Formula & Space group & Case & Method & Remark & Result \\
\hline
the gas-phase dissociative ionization e⁻ + Zr(O)H → ZrO + H⁺ + 2 e⁻ & - & - & PBE0-D3(BJ)//ωB97X-D3(BJ) & not checked against measurements; a ground state's spin is unsure & thermodynamic threshold (T = 0 K) 16.40 eV \\
an O vacancy with added 2 Cl near the interface of amorphous Al2O3 on amorphous InGaZnO4 & - & 0.6 Å into the amorphous Al2O3 from interface 1 & HISS & one site in one model; a metastable level in HSE06; the same calculation in HSE06 missed its lab check & E(+2/+1) − E$_{V}$, with E$_{V}$ of amorphous InGaZnO$_{4}$ 1.98 eV \\
the aqueous cleavage of the Si-N bond of Si(NH2)2F-NHSiH3 (a cluster model of silicon nitride) by F⁻ & - & 3 further explicit waters, etchant at 1 mol/L, associative path & r2SCAN-D4/SMD//B3LYP-D4 & this method missed its lab check & Gibbs free energy of association of the separated reactants into the reactant complex at 25 °C 19.1 kJ mol⁻¹; free energy of TS1 (Si–O formation with H transfer) relative to the isolated reactants at 25 °C 67.9 kJ mol⁻¹; ΔG of the first intermediate (adduct) vs. separated reactants at 25 °C 43.8 kJ mol⁻¹; G$_{rel}$ of the 2nd TS (2 H transfers, T = 25 °C, zero at isolated reactants) 44.9 kJ mol⁻¹; ΔG of the second intermediate vs. separated reactants (adduct, 25 °C) -11.9 kJ mol⁻¹; Gibbs energy ΔG of transition state 3 (silicon–fluorine bond formation) at 25 °C with respect to the reactants at infinite separation 57.1 kJ mol⁻¹ \\
clean W(110) & - & reaction MoCl5 → MoCl5* (between the inhibitors) at a full inhibitor layer of ethanol (bound by EtOH → C2H5O* + ½ H2; 6.7 per nm²), less one molecule per cell,, 1.48 nm² cell, gas at 10 Pa & transition-state theory on optB88-vdW//r2SCAN+rVV10 & not checked against measurements; each molecule is taken to wait as the bound ion; from a constrained structure, not a true saddle; the adsorbed precursor is ionized, so this holds only at about one per cell; the inhibitors move aside, over an unknown barrier; the reference layer relaxed to a lower form; the top may be a constrained point on the way into the layer; with estimated vibrations & Arrhenius E$_{a}$ of the reaction from the adsorbed state at 400 °C 0.87 eV; base-10 logarithm of the unimolecular rate constant from the adsorbed state in s⁻¹ at 400 °C 5.7 \\
cluster of 2 Rh atoms on adsorbate-free Ge(100) in the p(2×2) buckled-dimer reconstruction & - & lowest form found, including any reaction with the surface & DFT (PBEsol) & the same calculation in r2SCAN+rVV10 missed its lab check; may include a change of the surface itself; an atom lies within the surface; it reacts with the surface, and a lower structure may well be missing & energy per atom above the bulk-metal reference 0.16 eV; cohesive energy per atom of the adsorbed cluster, including its bonding to the surface, vs. free atoms (positive = bound) 6.51 eV \\
wurtzite cadmium monosulfide & - & B on the S site, in the growth that favours it most, with chemical potentials relative to the elements of -0.11 eV for B and -1.57 eV for S & r2SCAN+rVV10 with HSE06 band edges & not checked against measurements & formation energy (charge +3, Fermi level at VBM) 0.96 eV; formation energy (charge +2, Fermi level at VBM) 1.83 eV; formation energy (charge +1, Fermi level at VBM) 2.53 eV; formation energy (charge 0, Fermi level at VBM) 4.56 eV; formation energy (charge -1, Fermi level at VBM) 6.09 eV; formation energy (charge -2, Fermi level at VBM) 8.43 eV \\
the aqueous cleavage of the Ge-Si bond of GeF3-SiH3 (a cluster model of SiGe) by OH⁻ & - & 3 further explicit waters, etchant at 1 mol/L, associative path & B3LYP-D4/C-PCM & this method missed its lab check; ωB97M-V's barriers for Ge and SiGe are far above those from measured etch rates & ΔG at 25 °C from the lower to the upper of the two points defining the ωB97M-V barrier 176.1 kJ mol⁻¹ \\
low-density amorphous InGaZnO$_{4}$ (4.75 g/cm³) & - & Zn atom (bonded to 4 O; 3.56 Å from the defect) at an O vacancy (charge +2; the missing O was bonded to 3 In and 1 Ga; nearest metals In at 2.4 Å, In at 2.6 Å, Ga at 2.7 Å, In at 3.0 Å and Zn at 3.6 Å) & LAK on r2SCAN geometries & such values missed their lab check; a learned potential made the glass; the structure isn't a minimum in HSE06; includes a lasting rearrangement of the glass & ⁶⁷Zn quadrupole coupling constant (C_Q) 20.7 MHz \\
zirconium(IV) silicate (ZrSiO$_{4}$) & No. 141 & Zr vacancy, charge -2 & r2SCAN meta-GGA & - & QTAIM charge of a single O atom 1.9 Å away from the defect centre -0.79 e; O Bader charge (mean of 3 atoms, 2.2 Å from defect centre) -1.44 e; QTAIM charge of a single O atom 2.3 Å away from the defect centre -0.85 e; QTAIM charge of a single O atom 2.4 Å away from the defect centre -1.43 e; QTAIM charge of a single O atom 2.5 Å away from the defect centre -1.45 e; QTAIM charge of a single O atom 2.6 Å away from the defect centre -1.46 e \\
the reaction IrCp(CO)2* → Ir(CO)2* + (Cp)* on Ir(211) & - & - & rev-vdW-DF2 & this method missed its lab check; a pose with a barely broken bond is lower; the barrier may be too low, as DFT didn't follow the whole path; it probably has a faster way to split; an earlier saddle may be higher; the top lies below the separated reactants or products & energy barrier for the surface reaction from the adsorbed initial state -0.06 eV \\
hydroxylated monoclinic HfO$_{2}$($\bar{1}$11) with 2.3 terminal and 2.3 bridging OH/nm² & - & reaction O-H* + O-HfBr3* → (O)2HfBr2* + HBr (later ligand exchange; following O-H* + HfBr4 → O-HfBr3* + HBr; the grafted Hf is bonded to two O and one OH of the surface), 1.31 nm² cell & ωB97M-V//r2SCAN+rVV10 & not checked against measurements; other bonds change too & reaction energy to the separated products 2.68 eV; energy change of reaction up to the adsorbed products 2.16 eV; desorption energy of the gaseous product 0.51 eV \\
gaseous TeCl(NiPr2) & - & - & PBE0-D3(BJ) & - & magnitude of the dipole moment 3.30 D; energy of the highest-lying occupied molecular orbital -6.12 eV; calculated HOMO–LUMO gap 4.31 eV; zero-point vibrational energy 515.0 kJ mol⁻¹; entropy at 298 K and standard pressure 467 J/(mol K); strongest IR band position (harmonic) 3130 1/cm \\
the reaction CHCO* → CHC* + O* on Rh(111) precovered with 6.0 O per nm² & - & 1.01 nm² cell & harmonic transition-state theory on optB88-vdW//rev-vdW-DF2 & the same calculation in rev-vdW-DF2 missed its lab check on clean surfaces' barriers; the barrier may be too high, as the path starts above the reactants' lowest state; the layer rearranges into a higher form than its reference, and a lower one may exist & log₁₀ of the forward rate constant k$_{f}$ (s⁻¹) at 200 °C -14.4; log₁₀ of the forward rate constant k$_{f}$ (s⁻¹) at 300 °C -9.7; log₁₀ of the forward rate constant k$_{f}$ (s⁻¹) at 400 °C -6.4; log10 of the backward rate constant in site⁻¹ s⁻¹ at 300 °C and unit coverages 0.6 \\
gas-phase dissociative electron attachment e⁻ + AlMeBr → AlBr⁻ + CH3 & - & - & CCSD(T)//ωB97X-D3(BJ) & not checked against measurements & thermodynamic threshold (T = 0 K) 1.15 eV \\
silanol-terminated SiO$_{2}$ (α-cristobalite, (101) face) with 4.9 single ≡Si–OH sites per nm² & - & O atom (in C3H9AlNO; bonded to C and Al; accepting an H bond from O) of the adsorbed product of the step O-AlMe(OiPr)* + NH3 → O-Al(NH2)(OiPr)* + CH4 (earlier: AlMe2(OiPr) monomer binds at O-H and loses Me as CH4), coverage 0.61 per nm² & PBEsol ΔSCF on r2SCAN+rVV10 geometries & its lab check passed, but had no case like this; the product may have lower forms & BE(O 1s) relative to E$_{vac}$ of the surface prior to adsorption (single-line experimental calibration) 537.03 eV; O 1s binding energy shift relative to the substrate peak -0.91 eV \\
Ru(0001) slab with an AlF adsorbate layer & - & 1.02 nm² cell & optB88-vdW//rev-vdW-DF2 & not checked against measurements & average binding energy per adsorbate at 1.0 per nm², with negative meaning bound -2.84 eV; average binding energy per adsorbate at 7.9 per nm², with negative meaning bound -3.22 eV; average binding energy per adsorbate at 11.8 per nm², with negative meaning bound -3.13 eV; average binding energy per adsorbate at 13.8 per nm², with negative meaning bound -2.93 eV; average binding energy per adsorbate at 14.7 per nm², with negative meaning bound -2.83 eV; average binding energy per adsorbate at 15.7 per nm², with negative meaning bound -2.74 eV \\
gas-phase dissociative ionization e⁻ + HfCp2(OH)2 → HfCp(OH)2⁺ + Cp + 2 e⁻ & - & - & PBE0-D3(BJ)//ωB97X-D3(BJ) & not checked against measurements & thermodynamic threshold (T = 0 K) 9.44 eV \\
orthorhombic Pca2_1 HfO$_{2}$:Al (6.25% of cation sites) with compensating vacancies on 1.56% and additional uncompensated vacancies on 1.56% of the O sites & - & stress-free, one quasi-random Hf30Al2O62 cell, single domain, axis 1 the long one and 3 along the polarization as counted from fluorite & r2SCAN meta-GGA & not checked against measurements & piezoelectric stress coefficient e$_{33}$ -1.41 C/m2; piezoelectric stress coefficient e$_{31}$ -2.14 C/m2; piezoelectric stress coefficient e$_{32}$ -1.42 C/m2; piezoelectric stress coefficient e$_{15}$ -0.51 C/m2; piezoelectric stress coefficient e$_{24}$ 0.77 C/m2 \\
gas-phase reaction [Cu(NEtMe)]2 → 2 Cu(NEtMe) & - & - & a collision-limit estimate on ωB97M(2)//PBE0-D3(BJ) & not checked against measurements & upper bound on log10(k∞/s⁻¹) at 200 °C -9.9; upper bound on log10(k∞/s⁻¹) at 300 °C -4.6; upper bound on log10(k∞/s⁻¹) at 400 °C -0.9 \\
atomic Si adsorbed on Si/Ti-terminated C54-TiSi2(131) (axes a < b < c) & - & - & rev-vdW-DF2 & - & shortest bond from adsorbate Si to surface Si 2.40 Å; shortest adsorbate-to-substrate Si–Ti bond distance 2.80 Å \\
Si$_{36}$O$_{75}$H$_{6}$ model of amorphous SiO$_{2}$ with a 1:6 OH-to-Si ratio & - & reaction Si-O + HCl → Si-Cl + H-O of one molecule with one Si-O bond, at one 1.64 Å bond picked as typical, with the attacked Si bonded to 4 O, and the leaving O to 2 Si at an angle of 132° to the bond & r2SCAN+rVV10 & this method missed its lab check on reaction energies; the glass is a bond-switching model; includes a lasting rearrangement of the glass & overall reaction energy from the free gas molecule and guest-free glass to the product (negative if downhill) 0.50 eV \\
a 6-atom Co cluster on Co(0001) & - & lowest flat-lying form & RPBE & - & closest Co···Co contact within the cluster 2.43 Å; closest contact with a surface Co atom 2.33 Å; Σq_Bader over the cluster atoms 0.09 e; sum of the Hirshfeld spin moments of the cluster atoms 11.7 μ_B; adhesion energy relative to the free cluster frozen in its supported geometry (positive = bound) 11.14 eV \\
gas-phase dissociative ionization e⁻ + SnMeF2 → SnF2 + CH3⁺ + 2 e⁻ & - & - & B2GP-PLYP-D3(BJ)//ωB97X-D3(BJ) & not checked against measurements & thermodynamic threshold (T = 0 K) 10.44 eV \\
gaseous GaH2(SMe) & - & name: dihydrido(methanethiolato)gallium & ωB97M-V without VV10//ωB97X-D3(BJ) & - & magnitude of the dipole moment 1.36 D \\